Compound & Space group & Case & Method & Remark & Result \\
\hline
hydroxylated α-cristobalite SiO₂(101) (single silanols, 4.9 OH/nm²) & - & band of the O-H stretch of hydrogen-bonded OH bonded to Si (the lower in wavenumber of 2 such; one mode per cell) at the reacting site after the step O-H* + Hf(OiPr)4 → O-Hf(OiPr)3* + iPrOH, computational cell 1.6 nm² in area & r2SCAN+rVV10 & such values missed their lab check in r2SCAN+rVV10; the product may have lower forms & harmonic vibrational wavenumber ν̃ 3235 cm-1; harmonic wavenumber ν̃ of the deuterated analogue (D instead of H) 2364 cm-1 \\
3C-gallium phosphide & - & pair made of a substitutional nitrogen impurity at the phosphorus site and a substitutional sulfur impurity at the phosphorus site (N_P–S_P), charge +1, Cs symmetry, local vibrational mode: the highest of 3 & RPBE at r2SCAN's lattice & - & harmonic wavenumber for a supercell of 64 lattice sites with single-k-point sampling 498 cm-1 \\
α-aluminum oxide & - & pair made of a substitutional carbon impurity at the oxygen site and a substitutional fluorine impurity at the oxygen site (C_O–F_O), charge -3, C1 symmetry, local vibrational mode: the highest of 2 & PBEsol at r2SCAN's lattice & its lab check passed, but had no case like this & harmonic wavenumber for a supercell of 80 lattice sites with single-k-point sampling 992 cm-1 \\
HfZrO4 & Pc & N on O's site next to Y on Hf's site, polar orthorhombic phase, Hf and Zr in alternate (001) planes, charge +2, at a 3-fold site of O, C1 symmetry, local vibrational mode: the only one & RPBE at r2SCAN's lattice & its lab check passed, but had no case like this & ω_harm 914 cm-1 \\